DFT results

[r2SCAN shifted to the HSE06 gap + SOC] rhombohedral ordered Mg0.5Cd0.5I2 (R-3m): refractive index for 589 nm light polarised normal to the c axis = 2.23, n_c(589 nm) = 2.19
[r2SCAN+rVV10 shifted to the HSE06 gap] rhombohedral Tl2PbHgCl6 (R3): refractive index for 589 nm light polarised normal to the c axis = 2.18, n_c(589 nm) = 2.12
[r2SCAN shifted to the HSE06 gap] monoclinic Sr2O(SO4) (C2/m): n(589 nm) nearly ⊥ bc = 1.67, b-axis refractive index at 589 nm = 1.69, n(589 nm) at 5° from c = 1.71
[r2SCAN+rVV10 shifted to the HSE06 gap] C16H12O10 (P-1): principal refractive index at 589 nm (25° from a) = 1.58, principal refractive index at 589 nm (24° from b) = 1.93, n(589 nm) at 13° from c = 2.00
[r2SCAN+rVV10 shifted to the HSE06 gap] rhombohedral K3Bi3PuS8 (R-3m): refractive index for 589 nm light polarised normal to the c axis = 2.87, n_c(589 nm) = 2.49
[r2SCAN+rVV10 shifted to the HSE06 gap] monoclinic Rb2La2NpS6 (C2/m): index of refraction at 589 nm for light polarized perpendicular to the ab-plane = 2.02, refractive index at 589 nm for light polarized along a = 2.21, b-axis refractive index at 589 nm = 2.21
[r2SCAN+U shifted to the HSE06 gap] Mn3B7O13F (R3c): refractive index for 589 nm light polarised normal to the c axis = 1.67, n_c(589 nm) = 1.64
[r2SCAN shifted to the HSE06 gap] monoclinic MnCr2Se4 (C2/m): principal refractive index at 589 nm (15° from a) = 3.80, n(589 nm) at 12° from c = 4.35, b-axis refractive index at 589 nm = 4.46
[r2SCAN+rVV10 shifted to the HSE06 gap] triclinic C6H13NO3 (P-1): n(589 nm) at 44° from c = 1.53, principal refractive index at 589 nm (44° from b) = 1.57, principal refractive index at 589 nm (45° from a) = 1.62
[r2SCAN+rVV10 shifted to the HSE06 gap] orthorhombic Rb2Mg3S4 (Ibam): refractive index at 589 nm for light polarized along a = 1.98, b-axis refractive index at 589 nm = 1.97, n_c(589 nm) = 1.97
[r2SCAN shifted to the HSE06 gap] orthorhombic IrPSe (Pmn21): refractive index at 589 nm for light polarized along a = 4.07, b-axis refractive index at 589 nm = 4.45, n_c(589 nm) = 4.10
[r2SCAN+rVV10 shifted to the HSE06 gap] monoclinic GeH2At2 (C2/m): n_c(589 nm) = 2.81, refractive index at 589 nm for light polarized along a = 3.25, b-axis refractive index at 589 nm = 3.25
[r2SCAN shifted to the HSE06 gap] orthorhombic NaAuS (Ccce): refractive index at 589 nm for light polarized along a = 2.36, b-axis refractive index at 589 nm = 2.46, n_c(589 nm) = 2.41
[r2SCAN+rVV10 shifted to the HSE06 gap] 6R-PbI2: refractive index for 589 nm light polarised normal to the c axis = 2.65, n_c(589 nm) = 2.60 [measured: PbI2 (P-3m1): refractive index = 2.8 (at 589 nm, in the basal plane), refractive index = 2.13 (at 589 nm, along c)]
[r2SCAN shifted to the HSE06 gap] triclinic BaSc2(P2O7)2 (P-1): n(589 nm) at 37° from c = 1.61, principal refractive index at 589 nm (37° from b) = 1.63, principal refractive index at 589 nm (44° from a) = 1.64
[r2SCAN+rVV10 shifted to the HSE06 gap] monoclinic CsAgLaCl5 (C2/c): principal refractive index at 589 nm (35° from a) = 1.71, n(589 nm) at 52° from c = 1.75, b-axis refractive index at 589 nm = 1.76
[r2SCAN+rVV10 shifted to the HSE06 gap] monoclinic C2H12GaN2O11P3 (Cc): b-axis refractive index at 589 nm = 1.58, principal refractive index at 589 nm (40° from a) = 1.58, n(589 nm) at 23° from c = 1.59
[r2SCAN+rVV10 shifted to the HSE06 gap] Cs4Au2BiSb (Amm2): refractive index at 589 nm for light polarized along a = 4.19, b-axis refractive index at 589 nm = 2.64, n_c(589 nm) = 4.02
[r2SCAN+rVV10 shifted to the HSE06 gap] monoclinic TlCaVS4 (P21/m): n(589 nm) nearly ⊥ bc = 2.84, n(589 nm) at 7° from c = 2.87, b-axis refractive index at 589 nm = 2.95
[r2SCAN+rVV10 shifted to the HSE06 gap] RbLiCeBr6 (P-31c): refractive index for 589 nm light polarised normal to the c axis = 1.98, n_c(589 nm) = 1.92
[r2SCAN shifted to the HSE06 gap + SOC] Mg3BiSb (P21/m): b-axis refractive index at 589 nm = 3.91, principal refractive index at 589 nm (25° from a) = 4.04, n(589 nm) at 27° from c = 4.12
[r2SCAN shifted to the HSE06 gap] monoclinic Na3Bi2ScO6 (C2/m): index of refraction at 589 nm for light polarized perpendicular to the ab-plane = 2.15, b-axis refractive index at 589 nm = 2.36, refractive index at 589 nm for light polarized along a = 2.36
[r2SCAN shifted to the HSE06 gap] trigonal SrBi2O6 (P-31m): refractive index for 589 nm light polarised normal to the c axis = 2.12, n_c(589 nm) = 2.04
[r2SCAN+rVV10 shifted to the HSE06 gap] trigonal CsLiTcBr6 (P312): refractive index for 589 nm light polarised normal to the c axis = 2.06, n_c(589 nm) = 2.00
[r2SCAN+rVV10 shifted to the HSE06 gap] monoclinic C10H8I2N2O2Pb (C2/c): n(589 nm) at 28° from c = 2.00, b-axis refractive index at 589 nm = 2.11, principal refractive index at 589 nm (53° from a) = 2.27
[r2SCAN+rVV10 shifted to the HSE06 gap] hexagonal Cs4Li2BiSb (P-6m2): refractive index for 589 nm light polarised normal to the c axis = 2.77, n_c(589 nm) = 3.60
[r2SCAN shifted to the HSE06 gap] monoclinic SrZnF5 (C2/c): n_c(589 nm) = 0.51, RI (589 nm, ⊥ bc plane) = 2.80, b-axis refractive index at 589 nm = 3.14
[r2SCAN shifted to the HSE06 gap] trigonal TlCr2RhO8 (P-3m1): refractive index for 589 nm light polarised normal to the c axis = 2.87, n_c(589 nm) = 2.44
[r2SCAN+rVV10 shifted to the HSE06 gap] monoclinic K3Nb2AsSe11 (Cc): b-axis refractive index at 589 nm = 3.15, principal refractive index at 589 nm (50° from a) = 3.35, n(589 nm) at 39° from c = 3.67
[r2SCAN+rVV10 shifted to the HSE06 gap] triclinic (H3O)VF6 (P-1): principal refractive index at 589 nm (39° from a) = 1.71, n(589 nm) at 36° from c = 1.73, principal refractive index at 589 nm (10° from b) = 1.74
[r2SCAN shifted to the HSE06 gap] LaAs3O9 (Cmcm): refractive index at 589 nm for light polarized along a = 2.00, b-axis refractive index at 589 nm = 2.05, n_c(589 nm) = 2.06
[r2SCAN shifted to the HSE06 gap] AgGe2AsS6 (C2/c): principal refractive index at 589 nm (24° from a) = 2.93, b-axis refractive index at 589 nm = 2.94, n(589 nm) at 44° from c = 3.44